Simulation summary

PtGe2 (Pnnm) by DFT-HSE06 => bulk modulus B 134 GPa
Fe5CoRh2 (P4_2/mmc, #131) by MACE-MPA-0 (machine-learned potential) => bulk modulus B 202 GPa